{"compound": "TaIr", "space_group": "Pnma", "method": "OFR2", "density of states within about 0.2 eV of the Fermi level [states/eV per atom]": 0.451}
{"compound": "AlAg3", "space_group": "Cmmm", "method": "AM05", "remark": "without LO-TO splitting", "highest zone-center phonon frequency [cm-1]": 238}
{"compound": "YLa3O", "space_group": "Pm-3m", "system": "under an applied pressure of 1 GPa", "method": "HSE06", "remark": "without LO-TO splitting", "highest zone-center phonon frequency [cm-1]": 274}
{"compound": "ZnNa4As2", "space_group": "R-3m", "method": "PET-MAD-S 1.6 (machine-learned potential)", "volume [Å³/atom]": 26.4}
{"compound": "CoAuAg2O4", "space_group": "Pm", "method": "HSE06", "calculated band gap [eV]": 1.91}
{"compound": "Ru2CaC2", "space_group": "Fddd", "method": "MACE-MPA-0 (machine-learned potential)", "bulk modulus [GPa]": 189}
{"compound": "GaIn5N6", "space_group": "P2/m", "method": "WC", "density of states within about 0.4 eV of the Fermi level [states/eV per atom]": 0.165}
{"compound": "LaHfRh2", "space_group": "P4/mmm", "method": "PBEsol", "bulk modulus [GPa]": 132}
{"compound": "LiFeBr4", "space_group": "I-4", "method": "r2SCAN", "density [g/cm³]": 3.348, "mean distance to the nearest neighbour [Å]": 2.384, "lattice constant a [Å]": 5.906, "lattice constant c [Å]": 10.87, "mean distance from the Br site to its 2 nearest neighbours [Å]": 2.449}
{"compound": "Nb4S3Se5", "space_group": "P3m1", "method": "rev-vdW-DF2", "volume [Å³/atom]": 21.3}
{"compound": "PdRb2F3Cl", "space_group": "Amm2", "method": "HSE06", "remark": "without LO-TO splitting", "highest zone-center phonon frequency [cm-1]": 510}
{"compound": "SnInPd", "space_group": "P42/mmc", "method": "HSE06", "density of states within about 0.2 eV of the Fermi level [states/eV per atom]": 0.282}